Simulation summary

Sr3WO6 (tristrontium tungstate) in C2/m by DFT-r2SCAN → highest LO frequency of the IR-active modes 723 1/cm
intermetallic Ba3Al2Sn2 in Immm by DFT-r2SCAN → ħω_max 46 meV
PrNbO4 (praseodymium niobate) in C2/c, at 600 K by DFT-r2SCAN → frequency below which phonons contribute 50% of κL in 100 nm grains 81 1/cm, frequency below which phonons contribute 90% of κL in 100 nm grains 389 1/cm
gallium aluminum antimonide GaAl2Sb3 in Cc by r2SCAN+SOC (remark: The undoped crystal's own electrons and holes change the coefficient by 10 μV/K or more up to 10¹⁸ per cm³ at 900 K, and the second set's often at heavier doping and lower temperature too. Those values hang on the gap, and on giving electrons and holes the same relaxation time. r2SCAN usually makes a gap too narrow. HSE06 gives these bands a gap of 1.35 eV) → ni(600 K) 1.8e+15 per cm³, ni(900 K) 1.2e+17 per cm³